PBEsol predicts that a (101) film of BaMn2P2 (about 11 Å thick, with As for the outermost P) has a magnetic moment per atom of 0.73 Bohr magnetons per atom.
PBEsol predicts that orthorhombic Fe3Co2 [Fmmm, #69] has a magnetic moment per atom of 2.12 Bohr magnetons per atom.
r2SCAN+D3(BJ) predicts that monoclinic VSnSe4 [P2/m, #10] has a magnetic moment per atom of 0.18 Bohr magnetons per atom.
PBE predicts that triclinic Y4TiNi3O12 [P-1, #2] has a magnetic moment per atom of 0.20 Bohr magnetons per atom.
r2SCAN predicts that hexagonal PrH3O3 has a magnetic moment per atom of 0.29 Bohr magnetons per atom.
PBE predicts that a (110) film of TiAu (about 7 Å thick, with Pt for the outermost Au) has a magnetic moment per atom of 0.24 Bohr magnetons per atom.
PBEsol gives the (110) facet of bcc Fe (film thickness 5.9 Å) a magnetic moment per atom of 2.52 Bohr magnetons per atom.
PBEsol gives monoclinic Pt2Co3Ni3 [C2/m, #12] (remark: doubtful) a magnetic moment per atom of 0.98 Bohr magnetons per atom.
r2SCAN gives the (110) facet of orthorhombic CoPd [Pmmm, #47] (film thickness 4.2 Å) a magnetic moment per atom of 1.17 Bohr magnetons per atom.
PBE predicts that the (111) facet of Cu3Au-type Ni3Pt (film thickness 4.2 Å) has a magnetic moment per atom of 0.68 Bohr magnetons per atom.
RPBE predicts that a (010)-oriented film of NbMn (roughly 11 Å in thickness, a {110} face of the cubic parent, outermost manganese substituted with iron) has a magnetic moment per atom of 0.43 Bohr magnetons per atom.
vdW-DF-cx predicts that an isolated sheet of monoclinic VNbSe4 [P2/m, #10] (1-layer-thick film) has a magnetic moment per atom of 0.20 Bohr magnetons per atom.